Simulation summary

Compound  Case  Functional  Δz$_{frag}$ at t = 231.02 fs [Å]
m-HfO$_2$($\bar{1}$11) surface, modified from bare by replacing O with 2 F (1.5 nm⁻²)  recoil ejection of HfF from the surface, one trajectory at a recoil energy of 25.41 eV, collective outward-normal kick to HfF including bridging ligands, 6 Hf-O and 1 F-Hf surface bonds, Hf 1.93 Å below the highest atom, 1.31 nm² cell, 0 K, departing species defined as the kicked atoms and any ligands hanging on them, excluding any that split off  r2SCAN molecular dynamics  6.53